First-principles data

r²SCAN gives the (01-15) surface of AuCoS2 (space group R-3m, rhombohedral) (top layer a half layer of Au, then S, from the bulk band edges) an ionization energy of 5.49 eV.
HSE gives the (010) surface of GeMn2S4 (space group Pnma, orthorhombic) (top layer S, then Mn, from the bulk band edges) an ionization energy of 6.24 eV.